Relaxed structures from a DFT study of these cases:
- C on O's site with added H near the interface of amorphous Al2O3 on amorphous In3GaZn2O8
- C on O's site near the interface of amorphous Al2O3 on amorphous In3GaZn2O8

They can include metastable forms and reference structures, such as a clean host or a free molecule. Learned potentials proposed many of the starting structures, and made any amorphous part.

A periodic cell (Al52CGa10In30O157Zn20, charge +4), relaxed in r2SCAN:
270
Lattice="11 0 0 0 11 0 0 0 26.1985" pbc="T T T"
O 0.36 10.132 0.211
In 8.308 3.483 0.332
O 7.544 9.459 0.274
In 2.545 3.763 0.573
O 5.592 7.127 0.615
Zn 6.854 0.192 0.804
Zn 3.564 0.369 0.752
O 9.298 5.132 1.036
Ga 5.758 5.241 1.022
O 5.993 3.194 1.14
In 3.519 7.457 1.084
In 9.415 9.168 1.099
O 1.375 7.778 1.202
O 3.873 5.213 1.392
In 0.121 6.09 1.398
Zn 0.05 2.541 1.547
O 9.203 2.25 1.747
O 3.295 9.698 1.72
O 3.306 2.066 1.91
Zn 1.358 9.759 1.931
O 1.081 4.018 2.29
O 9.453 7.508 2.412
O 5.812 0.121 2.47
O 0.842 0.867 2.519
O 8.857 10.542 2.627
Zn 8.478 5.744 2.663
In 5.332 2.15 2.757
O 6.559 5.605 2.755
O 4.009 7.264 3.168
Ga 2.306 1.592 3.424
Zn 4.087 5.188 3.355
Ga 10.35 0.199 3.458
In 4.337 9.521 3.515
Zn 8.919 2.752 3.553
O 0.219 9.498 3.605
O 0.568 6.539 3.68
O 7.187 2.005 3.889
O 9.503 4.522 4.095
Ga 10.198 7.779 4.104
In 7.291 10.739 4.12
O 4.666 3.535 4.211
Zn 2.346 7.156 4.226
O 6.183 8.963 4.203
O 3.387 0.34 4.287
In 0.655 4.458 4.321
In 6.384 6.924 4.475
O 10.064 1.5 4.702
O 2.614 5.325 4.821
O 1.741 2.596 4.891
O 8.536 7.158 5.008
O 3.01 8.721 5.203
Zn 1.266 9.54 5.225
In 6.347 2.868 5.558
O 6.817 4.973 5.633
O 6.19 0.516 5.837
O 8.688 10.258 5.767
O 10.874 8.158 5.903
Zn 4.194 0.51 6.002
In 3.229 3.837 6.012
In 8.892 5.073 6.033
O 5.258 7.042 6.285
Zn 1.211 1.53 6.502
In 9.271 1.062 6.617
O 4.565 2.364 6.604
O 0.096 4.728 6.593
O 8.156 2.934 6.77
In 8.863 8.437 6.815
O 1.343 10.627 6.77
Zn 0.369 6.602 7.012
In 3.869 8.273 7.094
Zn 5.82 5.49 7.211
O 2.149 2.889 7.647
O 9.298 6.466 7.611
O 4.315 10.345 7.694
O 10.783 1.699 7.824
O 1.817 7.701 7.847
In 6.444 10.794 7.752
O 4.104 4.759 7.947
O 7.145 8.83 7.98
Ga 0.906 9.399 8.028
O 8.214 0.668 8.505
In 0.296 3.568 8.502
In 3.969 2.587 8.603
O 10.187 9.107 8.633
In 7.555 2.809 8.797
O 6.72 4.839 8.865
O 5.729 1.586 9.036
Zn 8.48 5.705 9.168
O 4.357 8.046 9.254
O 9.389 3.979 9.51
O 1.913 9.69 9.617
In 4.658 5.421 9.833
Zn 2.218 7.604 9.819
In 6.509 8.127 9.798
In 4.038 10.209 9.854
O 3.059 1.225 10.236
O 1.489 3.876 10.322
Ga 9.994 8.236 10.253
Zn 1.367 0.265 10.434
O 8.418 7.252 10.389
In 8.281 0.089 10.498
O 6.3 10.145 10.473
O 4.415 3.502 10.624
O 0.405 7.137 10.618
O 9.998 1.431 10.909
O 7.569 2.094 10.903
Zn 5.653 2.04 11.086
O 3.011 6.261 11.073
O 5.898 6.517 11.057
Ga 2.771 2.87 11.197
C 0.036 1.06 11.545
O 9.581 9.647 11.499
In 9.012 3.425 11.552
In 1.063 5.486 11.712
O 3.74 9.509 11.895
Zn 7.692 6.651 12.207
In 4.42 7.404 12.264
O 10.732 3.979 12.426
O 7.821 4.764 12.583
Zn 5.622 10.246 12.634
O 5.323 1.11 12.698
O 0.068 1.261 12.792
O 6.182 8.409 12.798
O 2.773 2.928 13.029
Ga 9.893 9.055 13.28
O 8.684 7.695 13.538
In 2.535 9.372 13.629
O 0.607 8.439 13.689
Ga 1.629 1.732 13.834
O 0.923 5.628 13.89
O 3.344 7.446 13.96
O 5.724 3.679 14.143
Ga 6.042 1.813 14.225
Al 7.523 4.21 14.245
Al 10.887 4.218 14.154
O 7.891 2.336 14.316
O 1.847 0.099 14.496
Zn 3.889 4.083 14.462
In 7.07 8.528 14.658
O 6.437 10.563 14.679
O 9.542 10.09 14.827
O 0.697 2.843 14.891
O 9.367 4.549 14.93
Al 0.751 7.075 14.866
O 7.215 5.671 15.328
In 9.128 1.094 15.471
O 3.102 9.283 15.696
O 4.043 5.685 15.816
O 10.205 7.249 15.778
Al 8.922 5.985 15.922
Al 3.633 7.553 15.851
O 5.295 1.559 15.971
O 5.6 7.651 15.959
O 1.901 6.822 16.143
O 2.996 3.468 16.226
Al 9.818 8.963 16.278
Al 1.972 10.491 16.303
Al 6.148 0.039 16.367
Al 5.738 5.83 16.4
O 8.102 8.479 16.586
Al 1.14 2.626 16.698
Al 2.344 5.162 16.678
O 7.812 0.373 16.911
O 2.027 1.129 16.881
O 10.338 2.053 16.874
O 0.353 9.718 16.872
Al 4.54 2.834 17.003
O 0.599 4.34 17.046
O 5.71 4.168 17.233
O 5.496 9.788 17.391
Al 9.741 3.617 17.521
O 8.853 5.166 17.484
Al 6.562 8.245 17.513
O 3.832 7.697 17.843
O 8.007 2.887 17.879
O 6.621 6.397 17.965
Al 7.24 4.478 18.138
O 2.624 10.231 18.165
O 2.538 5.282 18.424
Al 4.099 9.342 18.368
Al 7.87 1.244 18.461
O 4.152 2.012 18.477
Al 0.834 9.616 18.65
Al 2.501 1.093 18.749
O 1.388 2.593 18.733
Al 2.697 6.938 18.961
Al 1.108 4.395 19.143
O 1.321 7.995 19.139
O 6.409 0.586 19.195
O 10.153 9.114 19.249
O 10.171 3.515 19.276
O 6.833 8.545 19.253
O 9.307 0.888 19.425
O 0.82 0.231 19.508
O 0.025 5.759 19.501
Al 10.857 1.851 19.553
Al 7.21 6.819 19.725
O 7.504 4.765 19.887
Al 10.664 7.459 19.934
Al 5.015 1.525 19.994
Al 9.42 5.073 20.073
O 8.918 6.841 20.072
O 4.519 9.343 20.145
Al 6.356 9.974 20.336
Al 9.453 10.335 20.287
O 3.316 0.85 20.424
O 3.425 6.776 20.546
O 5.889 2.833 20.94
O 1.857 4.296 20.882
O 5.912 6.393 20.869
O 7.952 10.209 21.103
O 0.453 1.911 21.257
Al 6.092 4.644 21.322
Al 4.812 7.756 21.311
O 5.53 0.351 21.426
Al 0.954 0.197 21.468
O 2.043 9.808 21.536
Al 3.762 10.434 21.528
Al 2.945 5.493 21.644
O 0.147 7.436 21.646
O 10.414 10.403 21.734
O 9.77 4.69 21.76
O 6.166 8.771 21.962
Al 1.388 3.09 22.095
O 4.359 4.566 22.198
Al 6.439 1.686 22.27
Al 1.693 8.162 22.408
Al 0.153 5.776 22.586
O 3.629 8.318 22.58
O 8.129 2.157 22.684
Al 7.564 9.506 22.68
O 7.154 4.79 22.814
O 1.93 6.331 22.802
Al 8.708 3.884 22.924
O 2.781 2.392 22.975
O 0.703 4.077 23.315
O 3.94 10.89 23.339
O 0.993 0.428 23.43
Al 10.471 9.999 23.442
Al 4.135 3.392 23.509
O 9.006 8.869 23.489
O 7.03 10.998 23.634
O 5.576 2.36 23.683
Al 2.623 0.874 23.892
O 0.752 8.81 23.885
O 10.14 5.948 24.023
O 5.027 6.436 24.041
Al 8.366 1.244 24.237
Al 6.564 5.733 24.222
Al 4.133 7.884 24.206
Al 5.374 10.758 24.374
Al 9.311 7.381 24.489
O 9.803 0.293 24.576
O 9.28 3.487 24.568
O 7.593 7.072 24.839
O 5.382 9.058 24.828
Al 10.969 4.114 24.902
O 4.011 3.393 25.285
Al 0.471 0.716 25.362
O 2.815 8.044 25.354
O 2.293 0.749 25.576
Al 5.679 2.587 25.587
O 6.588 4.572 25.56
Al 1.027 8.446 25.648
O 7.438 1.745 25.664
O 5.162 0.748 25.842
O 0.374 2.471 25.804
Al 6.564 8.171 25.817
O 10.267 7.828 25.898
O 1.052 5.045 25.979

A periodic cell (Al52CGa10In30O157Zn20, charge +4), relaxed in r2SCAN:
270
Lattice="11 0 0 0 11 0 0 0 26.1985" pbc="T T T"
O 0.31 10.065 0.233
O 7.522 9.473 0.263
In 8.227 3.51 0.417
In 2.552 3.775 0.637
O 5.542 7.164 0.626
Zn 6.885 0.222 0.809
Zn 3.559 0.364 0.782
O 9.232 5.162 1.05
Ga 5.731 5.279 1.038
In 3.486 7.479 1.116
In 9.386 9.129 1.072
O 5.975 3.206 1.167
O 1.336 7.734 1.185
O 3.852 5.236 1.43
In 0.086 6.051 1.408
Zn 0.054 2.497 1.621
O 9.195 2.264 1.751
O 3.27 9.69 1.759
O 3.295 2.072 1.929
Zn 1.335 9.713 1.955
O 1.053 4.034 2.303
O 9.469 7.509 2.411
O 5.829 0.142 2.461
O 0.874 0.847 2.543
O 8.852 10.536 2.584
Zn 8.452 5.776 2.708
In 5.324 2.155 2.805
O 6.528 5.635 2.762
O 4.019 7.274 3.206
Ga 10.338 0.172 3.445
Zn 4.104 5.186 3.399
Ga 2.326 1.587 3.473
Zn 8.888 2.805 3.55
O 0.24 9.5 3.63
In 4.304 9.538 3.567
O 0.583 6.562 3.702
O 7.172 2.03 3.934
O 9.489 4.57 4.087
Ga 10.201 7.803 4.107
In 7.277 10.764 4.119
O 6.157 9.004 4.244
O 3.526 0.429 4.316
O 4.674 3.533 4.262
In 0.667 4.488 4.345
Zn 2.358 7.164 4.283
In 6.319 6.955 4.493
O 10.068 1.549 4.599
O 1.77 2.614 4.928
O 2.65 5.331 4.861
O 8.492 7.189 4.99
O 2.992 8.744 5.235
Zn 1.212 9.517 5.333
In 6.361 2.897 5.641
O 8.785 10.242 5.617
O 6.769 5.034 5.652
O 10.812 8.214 5.9
O 6.333 0.561 5.975
In 8.861 5.167 6.02
Zn 4.309 0.56 6.065
In 3.269 3.867 6.091
O 5.284 7.142 6.357
In 9.209 1.117 6.451
Zn 1.353 1.505 6.536
O 0.124 4.886 6.482
O 4.582 2.409 6.721
O 8.236 3.05 6.716
In 8.779 8.497 6.782
O 1.497 10.636 6.827
Zn 0.36 6.757 7.065
In 3.897 8.383 7.152
Zn 5.837 5.576 7.273
O 9.354 6.599 7.595
O 10.779 1.655 7.659
O 2.185 2.947 7.723
O 4.331 10.425 7.715
O 1.784 7.9 7.945
In 6.472 10.862 7.969
O 4.181 4.819 8.11
In 0.226 3.595 8.184
O 7.261 8.91 8.204
Ga 1.037 9.661 8.274
O 8.387 0.705 8.386
In 4.054 2.689 8.786
In 7.816 2.916 8.831
O 6.006 1.794 8.922
O 6.893 4.959 8.852
O 10.289 9.377 8.887
Zn 8.654 5.789 9.2
O 9.53 4.054 9.296
O 4.284 8.148 9.356
Zn 2.414 7.415 9.765
O 1.789 10.134 9.891
In 3.898 10.227 9.888
In 9.571 0.223 9.995
In 5.044 5.373 9.973
In 6.757 8.421 10.172
O 1.224 3.848 10.319
O 5.989 10.404 10.305
O 0.09 1.928 10.448
Ga 10.31 8.187 10.39
O 3.358 1.362 10.454
O 8.667 7.298 10.462
O 4.926 3.457 10.67
O 0.694 7.023 10.688
Zn 6.242 1.328 10.822
O 8.173 1.674 10.845
C 0.342 3.102 10.907
O 3.311 6.204 11.07
Zn 1.675 0.585 11.232
O 6.143 6.638 11.174
O 9.919 9.676 11.513
Ga 3.854 2.584 11.85
In 1.582 5.385 11.934
O 10.82 3.584 11.973
O 3.671 9.622 12.047
Zn 7.991 6.358 12.123
In 4.53 7.553 12.243
In 8.912 2.683 12.454
O 5.195 1.407 12.642
O 7.893 4.503 12.581
O 6.252 8.748 12.615
O 2.893 3.803 12.805
Zn 5.336 10.423 12.84
Ga 9.88 9.026 13.262
Ga 0.868 1.198 13.433
O 9.964 1.153 13.38
O 8.647 7.628 13.434
O 0.533 8.271 13.643
In 2.348 9.348 13.637
O 0.723 5.518 13.836
O 3.364 7.438 13.89
O 5.636 3.783 14.223
Ga 5.902 1.938 14.308
Al 7.419 4.231 14.271
O 7.727 2.361 14.351
Zn 3.796 4.324 14.409
O 0.903 2.636 14.62
In 7.114 8.58 14.556
O 6.28 10.614 14.623
O 1.268 10.834 14.611
Al 0.068 4.159 14.744
Al 0.645 6.98 14.837
O 9.34 4.448 14.884
O 9.345 9.834 14.853
In 9.159 0.94 15.308
O 7.201 5.673 15.321
O 3.078 9.329 15.659
O 4.012 5.726 15.829
O 10.145 7.129 15.811
Al 3.608 7.593 15.777
Al 8.89 5.87 15.926
O 5.588 7.664 15.873
O 5.218 1.555 16.002
O 1.885 6.845 16.04
O 3.002 3.463 16.235
Al 6.075 0.027 16.338
Al 9.747 8.838 16.319
Al 1.821 10.428 16.295
O 0.677 4.384 16.429
Al 5.712 5.845 16.377
Al 1.23 2.572 16.472
Al 2.353 5.18 16.605
O 8.036 8.411 16.596
O 10.316 2.107 16.678
O 7.768 0.342 16.81
O 2.007 1.069 16.889
O 0.251 9.627 16.932
Al 4.483 2.839 17.02
O 5.641 4.179 17.214
O 5.441 9.767 17.361
Al 9.463 3.373 17.537
O 8.774 5.009 17.46
Al 6.505 8.23 17.483
O 3.804 7.672 17.818
O 7.805 2.777 17.898
O 6.573 6.376 17.946
Al 7.126 4.435 18.157
O 2.551 10.172 18.181
Al 4.048 9.323 18.349
Al 7.787 1.112 18.416
O 2.434 5.263 18.365
O 4.105 2.021 18.504
Al 2.449 1.081 18.727
O 1.312 2.648 18.657
Al 0.796 9.568 18.683
Al 2.678 6.908 18.944
O 1.275 7.921 19.123
O 6.328 0.514 19.165
O 10.027 3.411 19.214
O 6.783 8.52 19.236
O 9.269 0.814 19.337
Al 1.189 4.355 19.286
O 10.132 9.06 19.303
O 0.782 0.234 19.485
Al 10.811 1.821 19.527
O 0.004 5.647 19.46
Al 7.168 6.797 19.704
O 7.44 4.729 19.883
Al 10.635 7.379 19.905
Al 4.976 1.513 20.02
Al 9.373 4.988 20.005
O 8.896 6.763 19.973
O 4.465 9.313 20.133
Al 6.299 9.946 20.328
Al 9.409 10.301 20.284
O 3.247 0.842 20.426
O 3.385 6.721 20.541
O 5.882 6.375 20.868
O 5.857 2.806 20.976
O 1.884 4.26 20.952
O 7.9 10.21 21.082
O 0.438 1.917 21.221
Al 4.776 7.738 21.306
O 5.482 0.339 21.408
Al 6.076 4.618 21.35
Al 0.93 0.193 21.456
O 1.992 9.776 21.505
Al 3.718 10.421 21.512
O 0.099 7.386 21.62
O 9.788 4.623 21.674
Al 2.932 5.499 21.721
O 10.369 10.432 21.724
O 6.12 8.771 21.954
Al 1.343 3.056 22.147
O 4.343 4.563 22.247
Al 6.456 1.645 22.322
Al 1.63 8.143 22.399
Al 0.059 5.747 22.577
O 3.568 8.275 22.567
O 8.12 2.262 22.698
Al 7.498 9.559 22.682
O 7.136 4.84 22.837
O 1.84 6.301 22.834
O 2.739 2.395 23.035
Al 8.746 4.039 22.988
O 0.604 4.038 23.348
O 3.908 10.872 23.317
O 0.973 0.429 23.397
Al 10.409 10.014 23.429
Al 4.114 3.378 23.545
O 8.941 8.901 23.478
O 6.972 0.073 23.575
O 5.544 2.35 23.71
O 9.803 5.88 23.833
Al 2.596 0.838 23.898
O 0.692 8.809 23.865
O 4.958 6.448 24.059
Al 6.504 5.765 24.237
Al 4.09 7.914 24.21
Al 8.492 1.485 24.282
Al 9.21 7.382 24.444
Al 5.351 10.799 24.365
O 9.798 0.318 24.584
O 9.287 3.341 24.613
O 7.508 7.116 24.846
O 5.342 9.092 24.816
Al 0.009 3.869 24.978
O 3.984 3.389 25.322
Al 0.469 0.616 25.401
O 2.773 8.054 25.357
O 2.282 0.607 25.572
Al 5.652 2.574 25.613
O 6.558 4.607 25.58
Al 0.983 8.408 25.632
O 7.418 1.769 25.683
O 10.233 7.76 25.83
Al 6.505 8.212 25.827
O 5.136 0.754 25.855
O 0.411 2.348 25.871
O 0.983 4.96 25.976

A periodic cell (Al52CGa10In30O157Zn20, charge +4), relaxed in r2SCAN:
270
Lattice="11 0 0 0 11 0 0 0 26.1985" pbc="T T T"
O 0.357 10.149 0.207
In 8.327 3.47 0.344
O 7.549 9.47 0.287
In 2.556 3.784 0.575
O 5.614 7.146 0.644
Zn 3.563 0.388 0.732
Zn 6.84 0.195 0.808
O 9.291 5.134 1.048
Ga 5.774 5.252 1.021
In 3.529 7.473 1.074
In 9.422 9.197 1.117
O 6.014 3.193 1.156
O 1.382 7.793 1.19
O 3.889 5.23 1.396
In 0.103 6.122 1.354
Zn 0.067 2.504 1.548
O 3.304 9.721 1.715
O 9.217 2.253 1.785
O 3.344 2.065 1.907
Zn 1.364 9.773 1.919
O 1.105 3.994 2.258
O 9.448 7.512 2.408
O 5.85 0.116 2.505
O 0.862 0.85 2.566
Zn 8.489 5.73 2.685
O 8.889 10.549 2.687
In 5.372 2.152 2.786
O 6.563 5.605 2.776
O 4.029 7.295 3.164
Ga 2.358 1.579 3.413
Zn 4.131 5.193 3.352
Ga 10.385 0.168 3.545
In 4.362 9.543 3.499
Zn 8.974 2.699 3.61
O 0.244 9.466 3.593
O 0.583 6.54 3.657
O 7.229 1.961 3.941
O 9.544 4.493 4.095
Ga 10.201 7.771 4.094
O 4.723 3.547 4.225
Zn 2.366 7.165 4.212
In 7.322 10.729 4.199
O 3.485 0.38 4.309
In 0.699 4.468 4.27
O 6.169 8.987 4.298
In 6.38 6.926 4.472
O 10.171 1.478 4.823
O 1.788 2.622 4.848
O 2.641 5.332 4.805
O 8.52 7.121 4.991
O 3.005 8.745 5.208
Zn 1.259 9.506 5.232
In 6.444 2.795 5.644
O 6.861 4.89 5.695
O 8.813 10.203 5.725
O 10.859 8.123 5.89
Zn 4.338 0.482 6.015
O 6.35 0.514 6.04
In 3.298 3.828 5.966
In 8.926 5.035 6.026
O 5.216 6.959 6.24
Zn 1.202 1.57 6.405
O 4.612 2.358 6.606
O 0.127 4.704 6.588
In 9.394 0.922 6.733
O 0.976 10.672 6.703
O 8.339 2.862 6.793
In 8.797 8.403 6.809
Zn 0.361 6.583 6.978
In 3.912 8.28 7.07
Zn 5.831 5.464 7.228
O 2.171 2.866 7.582
O 9.305 6.444 7.583
O 4.251 10.365 7.679
O 1.782 7.696 7.805
O 7.055 8.796 7.949
O 4.108 4.751 7.966
Ga 0.808 9.328 7.962
In 6.411 10.822 8.044
O 10.9 1.671 8.102
In 0.39 3.695 8.496
O 8.351 0.603 8.614
In 4.027 2.619 8.593
O 10.095 9.058 8.604
In 7.71 2.837 8.79
O 6.749 4.822 8.879
O 5.88 1.74 9.026
Zn 8.447 5.763 9.145
O 4.209 7.974 9.204
Zn 1.154 0.81 9.347
O 9.464 4.059 9.511
O 1.676 9.916 9.499
Zn 2.22 7.483 9.734
In 6.417 8.194 9.806
In 3.747 10.195 9.84
In 4.662 5.405 9.863
O 2.941 1.323 10.059
Ga 9.997 8.173 10.229
O 5.912 10.194 10.242
O 1.56 3.945 10.289
O 8.37 7.274 10.379
O 0.414 7.056 10.538
In 8.945 0.288 10.575
O 4.488 3.473 10.633
O 10.931 1.163 10.938
O 7.865 2.088 10.899
Zn 5.853 2.032 11.024
O 5.862 6.575 11.046
O 3.022 6.238 11.106
Ga 2.817 2.872 11.169
O 9.654 9.547 11.492
In 8.998 3.664 11.56
In 1.11 5.478 11.753
O 3.624 9.492 11.874
C 10.968 1.232 12.241
Zn 7.62 6.73 12.202
In 4.384 7.443 12.277
O 10.765 3.933 12.43
Zn 5.547 10.3 12.405
O 5.371 1.15 12.604
O 7.696 4.829 12.576
O 6.155 8.52 12.718
O 9.879 1.012 12.831
O 2.731 2.925 12.986
Ga 9.862 9.034 13.305
Ga 1.444 1.686 13.56
O 8.601 7.714 13.551
In 2.449 9.388 13.608
O 0.562 8.384 13.662
O 0.913 5.606 13.91
O 3.302 7.469 13.954
O 5.649 3.657 14.111
Ga 6.014 1.776 14.216
Al 7.428 4.21 14.242
Al 10.866 4.206 14.186
O 1.68 0.109 14.427
O 7.818 2.386 14.353
Zn 3.815 4.019 14.417
In 7.006 8.645 14.627
O 6.405 10.665 14.678
O 0.619 2.743 14.785
O 9.486 10.049 14.837
O 9.313 4.594 14.851
Al 0.706 7.066 14.878
O 7.148 5.663 15.318
In 9.13 1.099 15.361
O 3.051 9.325 15.662
O 3.99 5.705 15.806
O 10.158 7.256 15.77
Al 3.59 7.583 15.831
Al 8.859 6.005 15.875
O 5.56 7.681 15.915
O 5.254 1.584 15.972
O 1.863 6.859 16.147
O 2.949 3.475 16.185
Al 1.9 10.524 16.244
Al 9.767 8.964 16.291
Al 6.138 0.091 16.386
Al 5.68 5.849 16.379
Al 1.103 2.62 16.587
Al 2.3 5.173 16.634
O 8.048 8.485 16.565
O 10.301 2.064 16.826
O 7.822 0.402 16.875
O 1.995 1.142 16.857
O 0.555 4.345 16.881
O 0.315 9.729 16.855
Al 4.499 2.862 16.977
O 5.667 4.192 17.225
O 8.823 5.181 17.439
O 5.469 9.813 17.372
Al 9.716 3.63 17.477
Al 6.518 8.259 17.487
O 3.807 7.723 17.821
O 7.984 2.915 17.87
O 6.58 6.419 17.943
Al 7.212 4.501 18.107
O 2.593 10.255 18.15
Al 4.067 9.37 18.343
Al 7.872 1.266 18.421
O 2.48 5.29 18.386
O 4.122 2.043 18.458
Al 0.819 9.636 18.622
Al 2.477 1.121 18.712
O 1.361 2.622 18.703
Al 2.667 6.948 18.924
O 1.3 8.014 19.123
O 6.399 0.614 19.161
O 10.161 3.543 19.237
Al 1.101 4.398 19.167
O 6.806 8.563 19.231
O 10.135 9.133 19.228
O 9.293 0.915 19.413
O 0.799 0.249 19.494
Al 10.843 1.874 19.525
O 0.018 5.771 19.496
Al 7.191 6.837 19.696
O 7.484 4.795 19.863
Al 10.65 7.478 19.915
Al 5.002 1.559 19.963
Al 9.401 5.09 20.048
O 8.905 6.859 20.041
O 4.499 9.372 20.126
Al 6.344 10 20.304
Al 9.443 10.359 20.265
O 3.297 0.883 20.404
O 3.409 6.785 20.509
O 5.872 2.864 20.926
O 1.863 4.302 20.877
O 5.901 6.42 20.86
O 7.941 10.222 21.08
O 0.445 1.931 21.236
Al 6.084 4.673 21.308
Al 4.792 7.785 21.273
Al 0.946 0.214 21.438
O 5.521 0.384 21.399
O 2.046 9.83 21.534
Al 3.757 10.479 21.497
Al 2.94 5.514 21.63
O 0.134 7.459 21.63
O 9.751 4.707 21.741
O 10.406 10.42 21.714
O 6.141 8.799 21.946
Al 1.386 3.097 22.088
Al 6.424 1.72 22.249
O 4.353 4.597 22.202
Al 1.686 8.174 22.393
Al 0.135 5.792 22.567
O 3.618 8.292 22.57
O 8.117 2.172 22.681
Al 7.552 9.516 22.653
O 7.144 4.807 22.809
O 1.909 6.338 22.782
Al 8.7 3.9 22.918
O 2.781 2.412 22.976
O 0.683 4.083 23.299
O 3.941 10.898 23.321
O 0.985 0.449 23.417
Al 10.46 10.008 23.418
Al 4.134 3.417 23.511
O 8.993 8.88 23.472
O 7.023 0.001 23.623
O 5.573 2.379 23.68
Al 2.621 0.883 23.875
O 0.744 8.826 23.875
O 10.135 5.974 24.009
O 5.019 6.428 24.1
Al 8.348 1.237 24.221
Al 6.566 5.737 24.23
Al 4.132 7.887 24.197
Al 5.371 10.761 24.362
Al 9.307 7.402 24.482
O 9.794 0.297 24.558
O 9.271 3.517 24.567
O 7.593 7.082 24.842
O 5.382 9.063 24.826
Al 10.968 4.111 24.892
Al 0.465 0.723 25.334
O 4.017 3.404 25.292
O 2.817 8.066 25.347
O 2.29 0.759 25.56
Al 5.689 2.601 25.588
O 6.595 4.571 25.569
Al 1.027 8.467 25.636
O 7.446 1.748 25.664
O 5.17 0.752 25.836
O 0.352 2.468 25.799
Al 6.568 8.182 25.819
O 10.264 7.843 25.901
O 1.048 5.05 25.966
